First-principles data

Pb4MgS2Se3 (R-3m, #166) | HSE06 | theoretical energy band gap: 0.8 eV
ordered Cu2ZrTe2.5S0.5 (Cm, #8), (001)-plane biaxial strain: +4.5% | GW (G0W0 from r2SCAN) | theoretical energy band gap: 0.7 eV
Zn6TeS5 (P31m) | WC | theoretical energy band gap: 1.7 eV
BiSe2 (P-1, #2) | GAM | theoretical energy band gap: 0.5 eV
PtPdGeSi (Pm, #6) | WC | theoretical energy band gap: 0.0 eV
CuAgGeS3 (Cm, #8), (001) biaxial strain, ε_∥ = -2.25%, ε_⊥ = 0 | HSEsol | theoretical energy band gap: 0.7 eV
Au5Zn4Ge (P4/mmm, #123) | rev-vdW-DF2 | theoretical energy band gap: 0.0 eV
Nb2Re2S7Te (Pm) | HLE17 | theoretical energy band gap: 0.4 eV
LaAl2Si2 (P-3m1, #164) | BEEF-vdW | theoretical energy band gap: 0.0 eV
Nb2NiAl3 (P6_3/mmc, #194), (10-10)-plane biaxial strain: -1.2% | MVS | theoretical energy band gap: 0.0 eV
Ag2Cu3CoSn2 (Pm, #6), 4 GPa | PBEsol | theoretical energy band gap: 0.0 eV
YScSb (P4/nmm, #129) | PBEsol+SOC | theoretical energy band gap: 0.0 eV